Simulation summary

## Rh2NiTa (P4/mmm)
r2SCAN results
reflectivity (450 nm): 62 %
reflectivity (550 nm): 62 %
reflectivity (633 nm): 60 %
reflectivity (650 nm): 59 %